At the rev-vdW-DF2 level, the reaction H2* → 2 H* on Si-terminated Mo3Si(110) precovered with 8.9 Cl per nm² (1.35 nm² cell) (remark: the saddle has no imaginary mode on a rigid slab; the saddle is mainly another motion than the bond's breaking) shows a breaking H–H bond length in the transition state of 1.57 Å, a transition-state net Bader charge of the adsorbate of -0.66 e and a zero-point energy correction to the forward activation energy of 0.06 eV. According to rev-vdW-DF2, the reaction H2* → 2 H* on Al-terminated θ-CuAl2(001) precovered with 4.8 N(CH3)2 per nm² (supercell area of 1.46 nm²) (remark: the surface itself rearranges; the search may have missed a lower arrangement of the layer) has a breaking H–H bond length in the transition state of 0.98 Å, a transition-state imaginary-mode wavenumber with immobile slab atoms, sign dropped of 767 cm^-1, a transition-state net Bader charge of the adsorbate of -0.65 e and a zero-point energy correction to the forward activation energy of -0.02 eV.